Q: What does r2SCAN give for Gd₂Fe₁₂P₇ [Pm, #6]?
A: The states at the Fermi level per eV per atom of its element (Gd 5d) is 0.25, the states at the Fermi level per eV per atom of its element (Gd 4f) is 0.032, the states at the Fermi level per eV per atom of its element (Fe 3d) is 0.66 and the states at the Fermi level per eV per atom of its element (P 3p) is 0.11.